At the WC level, AlB2-type B2Ti (space group P6/mmm) (uniaxially strained by -1.5% along [11-20]) shows a density of states within about 0.2 eV of the Fermi level of 0.135 states/eV per atom.
According to r2SCAN+SOC, tetragonal AgInRh2 (space group P4/mmm) (fixed Rh2ZnIn cell) has a density of states within about 0.2 eV of the Fermi level of 0.861 states/eV per atom and a mean Fermi velocity of 3.735 10⁵ m/s.
According to r²SCAN, TaWMo (space group Amm2) has a density of states within about 0.2 eV of the Fermi level of 0.442 states/eV per atom, a Drude plasma energy (mean over directions) of 7.185 eV and a resistivity times mean free path, ρλ (mean over directions) of 8.574 10⁻¹⁶ Ω m².
At the HSE06 level, η-AuSn4 (space group Ccce) (-1.6% uniaxial strain along [001]) shows a density of states within about 0.2 eV of the Fermi level of 0.379 states/eV per atom, an energy relative to the unstrained cell of 1.656 meV/atom and a uniaxial stress, positive in tension of -1.167 GPa.
At the MS-PBEl level, trigonal C4Si2TaW (space group P3m1) shows a density of states within about 0.2 eV of the Fermi level of 0.391 states/eV per atom.
At the r²SCAN level, rhombohedral Al3Hf2W (space group R-3m) shows a density of states within about 0.2 eV of the Fermi level of 0.573 states/eV per atom, a Drude plasma energy (mean over directions) of 4.012 eV, a Drude plasma energy (in the basal plane) of 3.419 eV, a Drude plasma energy (along c) of 4.992 eV, a resistivity times mean free path, ρλ (mean over directions) of 14.43 10⁻¹⁶ Ω m² and a resistivity times mean free path, ρλ (in the basal plane) of 18.61 10⁻¹⁶ Ω m².
At the HSE12 level, tetragonal SiTaZr (space group I4/mmm) (under +1.5% shear between [001] and [100]) shows a density of states within about 0.2 eV of the Fermi level of 0.298 states/eV per atom, an energy relative to the unstrained cell of 1.304 meV/atom and a shear stress of 1.544 GPa.
At the vdW-DF-cx level, trigonal Cd2Rh3Sb (space group P-3m1) shows a density of states within about 0.2 eV of the Fermi level of 0.673 states/eV per atom.
At the r²SCAN level, V4SnN2O (space group P-6m2) (on the lattice of Ti4SnN2O) shows a density of states within about 0.2 eV of the Fermi level of 0.950 states/eV per atom.
According to BLYP, Ti2IrNiCu2Al2 (space group P-4m2) has a density of states within about 0.2 eV of the Fermi level of 0.661 states/eV per atom.
According to LDA, Ga2PSb (space group C2/m) has a density of states within about 0.2 eV of the Fermi level of 0.429 states/eV per atom and a mean Fermi velocity of 9.056 10⁵ m/s.
At the r2SCAN+SOC level, orthorhombic C4VW3 (space group Amm2) shows a density of states within about 0.2 eV of the Fermi level of 0.437 states/eV per atom.
According to vdW-DF3-opt1, rhombohedral GeInTe2 (space group R-3m) ([1-100] axis strained by +1%, remaining dimensions unchanged) has a density of states within about 0.2 eV of the Fermi level of 0.440 states/eV per atom and a mean Fermi velocity of 7.192 10⁵ m/s.
According to HSE06, orthorhombic In2Rh (space group Cmc21) (uniaxially strained by -1.5% along [001]) has a density of states within about 0.2 eV of the Fermi level of 0.281 states/eV per atom, an energy relative to the unstrained cell of 1.089 meV/atom and a uniaxial stress, positive in tension of -0.958 GPa.
According to HSE06, TiPdAl (space group P63/mmc) (+1% biaxial strain in the (0001) plane) has a density of states within about 0.2 eV of the Fermi level of 0.461 states/eV per atom.
At the PBEsol+SOC level, tetragonal AlPdRh2 (space group I4/mmm) (fixed Rh2PdSn cell) shows a density of states within about 0.2 eV of the Fermi level of 1.381 states/eV per atom and a mean Fermi velocity of 1.895 10⁵ m/s.